{"formula": "a-InGaO (In:Ga = 3:1)", "case": "In atom (with a share of the trapped electrons; neighbours O at 2.09, 2.15, 2.16 and 2.27 Å; nearest metal In at 2.87 Å; 1.8 Å from the defect) at an O vacancy (charge 0; the missing O was bonded to 3 In and 1 Ga; nearest metals In at 1.8 Å, In at 2.0 Å, Ga at 2.1 Å, In at 2.7 Å and Ga at 3.7 Å)", "xc": "LAK ΔSCF on r²SCAN geometries", "remark": "not checked against measurements; a learned potential made the glass; it may ionize in a larger cell", "core-level In 3d binding-energy shift (relative to its element's mean in the defect-free film) [eV]": -0.58}
{"formula": "zincblende InP", "case": "N–O complex (N_{P}–O_{P}), charge -1, atom: In with 1 N at 2.34 Å, 2 P at 2.73 Å and 1 O at 2.91 Å, 2.3 Å from the defect", "xc": "r²SCAN ΔSCF", "remark": "such values missed their lab check, which had only other elements; one k-point can split like atoms by about 0.3 eV", "core-level In 3d binding-energy shift (relative to the perfect crystal) [eV]": -0.92, "initial-state part of the In 3d shift (relative to the perfect crystal) [eV]": -0.76, "final-state (screening) part of the In 3d shift (relative to the perfect crystal) [eV]": -0.16}